According to r2SCAN, the 197Au Mössbauer resonance in Ca2AuGe (calcium gold germanide) [P4/mmm, no. 123] has a quadrupole splitting (Au) of -0.45 mm/s, a field gradient Vzz (Au) of -4.23 ×10²¹ V/m² and a field gradient's asymmetry (Au) of 0.00.

According to r2SCAN, the 197Au Mössbauer resonance in intermetallic Zr3AuZn2 [P4/mmm, no. 123] has a quadrupole splitting (Au) of -1.72 mm/s, a field gradient Vzz (Au) of -16.2 ×10²¹ V/m² and a field gradient's asymmetry (Au) of 0.00.

At the r2SCAN level, the 197Au Mössbauer spectrum of Mg8PtAu2 [C2/m] shows a quadrupole splitting (Au) of 1.05 mm/s, a field gradient Vzz (Au) of 8.97 ×10²¹ V/m² and a field gradient's asymmetry (Au) of 0.83.

According to r2SCAN, the 197Au Mössbauer spectrum of Ca2Au2Zn [Immm] has a quadrupole splitting (Au) of 2.67 mm/s, a field gradient Vzz (Au) of 24.6 ×10²¹ V/m² and a field gradient's asymmetry (Au) of 0.37.

At the r2SCAN+rVV10 level, the 197Au Mössbauer resonance in La2AuAs (lanthanum gold arsenide) [Cmcm, no. 63] shows a quadrupole splitting (Au) of -3.36 mm/s, a field gradient Vzz (Au) of -29.4 ×10²¹ V/m² and a field gradient's asymmetry (Au) of 0.70.

According to r2SCAN, the 197Au Mössbauer resonance in intermetallic Li3AuHg2In3 [P-62m, no. 189] has a quadrupole splitting (Au) of 1.21 mm/s, a field gradient Vzz (Au) of 11.5 ×10²¹ V/m² and a field gradient's asymmetry (Au) of 0.00.

At the r2SCAN level, the 193Ir Mössbauer resonance in intermetallic La6IrIn2 [P-62m, no. 189] shows a quadrupole splitting (Ir) of 5.46 mm/s, a field gradient Vzz (Ir) of 35.4 ×10²¹ V/m² and a field gradient's asymmetry (Ir) of 0.03.

At the r2SCAN+rVV10 level, the 197Au Mössbauer spectrum of KAuTe3 [C2/c] shows a quadrupole splitting (Au) of -4.62 mm/s, a field gradient Vzz (Au) of -43.5 ×10²¹ V/m² and a field gradient's asymmetry (Au) of 0.04.

At the r2SCAN level, the 197Au Mössbauer resonance in intermetallic SrLaPdAu [Amm2, no. 38] shows a quadrupole splitting (Au) of 1.16 mm/s, a field gradient Vzz (Au) of 10.9 ×10²¹ V/m² and a field gradient's asymmetry (Au) of 0.00.

According to r2SCAN, the 197Au Mössbauer resonance in intermetallic IrCuAu [P4/nmm, no. 129] has a quadrupole splitting (Au) of 0.87 mm/s, a field gradient Vzz (Au) of 8.23 ×10²¹ V/m² and a field gradient's asymmetry (Au) of 0.00.

According to r2SCAN+rVV10, the 193Ir Mössbauer resonance in Pt2IrTe6 (platinum iridium telluride) [P-31m, no. 162] has a quadrupole splitting (Ir) of 1.49 mm/s, a field gradient Vzz (Ir) of 9.68 ×10²¹ V/m² and a field gradient's asymmetry (Ir) of 0.00.

According to r2SCAN, the 197Au Mössbauer resonance in LaAuZnP2 (lanthanum gold zinc phosphide) [P3m1, no. 156] has a quadrupole splitting (Au) of 2.16 mm/s, a field gradient Vzz (Au) of 20.4 ×10²¹ V/m² and a field gradient's asymmetry (Au) of 0.00.

At the r2SCAN level, the 193Ir Mössbauer resonance in intermetallic ScNiIrGa [I-4m2, no. 119] shows a quadrupole splitting (Ir) of 0.93 mm/s, a field gradient Vzz (Ir) of 6.02 ×10²¹ V/m² and a field gradient's asymmetry (Ir) of 0.00.

At the r2SCAN level, the 197Au Mössbauer resonance in intermetallic Rh6AuIn5 [Cmmm, no. 65] shows a quadrupole splitting (Au) of -0.10 mm/s.

At the r2SCAN+rVV10 level, the 197Au Mössbauer resonance in TlAuSe (thallium gold selenide) [Pmma, no. 51] shows a quadrupole splitting (Au) of -4.78 mm/s, a field gradient Vzz (Au) of -45.0 ×10²¹ V/m² and a field gradient's asymmetry (Au) of 0.05.

At the r2SCAN level, the 197Au Mössbauer resonance in intermetallic Zr3Ir2AuZn3 [P-62m, no. 189] shows a quadrupole splitting (Au) of 2.54 mm/s, a field gradient Vzz (Au) of 24.0 ×10²¹ V/m² and a field gradient's asymmetry (Au) of 0.00.

According to r2SCAN, the 193Ir Mössbauer resonance in intermetallic RhIrGa2 [P4/mmm, no. 123] has a quadrupole splitting (Ir) of 0.10 mm/s, a field gradient Vzz (Ir) of 0.68 ×10²¹ V/m² and a field gradient's asymmetry (Ir) of 0.00.

At the r2SCAN level, the 197Au Mössbauer resonance in intermetallic BaAuZnGa2 [I-4m2, no. 119] shows a quadrupole splitting (Au) of 0.90 mm/s, a field gradient Vzz (Au) of 8.46 ×10²¹ V/m² and a field gradient's asymmetry (Au) of 0.00.

At the r2SCAN level, the 193Ir Mössbauer resonance in Ca2IrBiN (calcium iridium bismuth nitride) [P4/mmm, no. 123] shows a quadrupole splitting (Ir) of -8.81 mm/s, a field gradient Vzz (Ir) of -57.1 ×10²¹ V/m² and a field gradient's asymmetry (Ir) of 0.00.

According to r2SCAN, the 197Au Mössbauer resonance in intermetallic Y4Ru3Au [P4/mmm, no. 123] has a quadrupole splitting (Au) of -1.91 mm/s, a field gradient Vzz (Au) of -18.1 ×10²¹ V/m² and a field gradient's asymmetry (Au) of 0.00.

According to r2SCAN, the 193Ir Mössbauer resonance in intermetallic HfVIr [Imma, no. 74] has a quadrupole splitting (Ir) of -1.88 mm/s, a field gradient Vzz (Ir) of -11.1 ×10²¹ V/m² and a field gradient's asymmetry (Ir) of 0.76.

According to r2SCAN, the 193Ir Mössbauer spectrum of Nb3Ir2Pt [P4/mmm] has a quadrupole splitting (Ir) of 0.85 mm/s, a field gradient Vzz (Ir) of 5.48 ×10²¹ V/m² and a field gradient's asymmetry (Ir) of 0.00.

At the r2SCAN level, the 197Au Mössbauer resonance in Pd2AuSi4 (palladium gold silicide) [R-3m, no. 166] shows a quadrupole splitting (Au) of -1.58 mm/s, a field gradient Vzz (Au) of -14.9 ×10²¹ V/m² and a field gradient's asymmetry (Au) of 0.00.

At the r2SCAN level, the 193Ir Mössbauer resonance in intermetallic BaNi2Ir [R-3m, no. 166] shows a quadrupole splitting (Ir) of 2.63 mm/s, a field gradient Vzz (Ir) of 17.0 ×10²¹ V/m² and a field gradient's asymmetry (Ir) of 0.00.